{"formula": "Cl-decorated Σ13 [001](320) symmetrical tilt boundary in fcc copper", "case": "Cu-site substitution, solute areal density 1.45 nm⁻²", "xc": "LAK + Landauer transport", "remark": "the same calculation in r2SCAN missed its lab check on pure metals' clean boundaries; may not be converged", "specific resistance added to the clean boundary's [fΩ m²]": 0.231, "specific resistance [fΩ m²]": 0.351, "mean electron reflection probability [%]": 29.0, "Landauer conductance per area [×10¹⁵ S/m²]": 0.8252}